Calculated properties

Cr3(PO4)2 in P-1; r2SCAN+U; field gradient Vzz (P) -2.89 ×10²¹ V/m²; field gradient's asymmetry (P) 0.44
NdH2Br in #166; r2SCAN+rVV10; electron effective mass 0.83 m_e
Sc5Ru4Ge in P4/mmm; r2SCAN; electrons per atom (filled shells, Ge 4p) 3.1; band centre from the Fermi level (filled shells, Ge 4p) -2.93 eV
LaCo3Si2 in #191; r2SCAN; reflectance (450 nm) 40 %; reflectance (550 nm) 46 %; reflectance (633 nm) 52 %; reflectance (650 nm) 55 %